| Crystal | Theory | Remark | Result |
|---|---|---|---|
| gas-phase reaction Lu(OMe)3 → LuH(OMe)2 + HCHO | transition-state theory on ωB97M-V//PBE0-D3(BJ) | not checked against measurements; the saddle lies below the separated products | log10 of the high-pressure rate constant in s⁻¹ (200 °C) -8.9; log10 of the high-pressure rate constant in s⁻¹ (300 °C) -4.0; log10 of the high-pressure rate constant in s⁻¹ (400 °C) -0.6 |
| gas-phase reaction AlMe2(StBu) → AlMe2(SH) + Me2C=CH2 | transition-state theory on PBE0-D3(BJ) | not checked against measurements | log10 of the high-pressure rate constant in s⁻¹ (400 °C) -2.4 |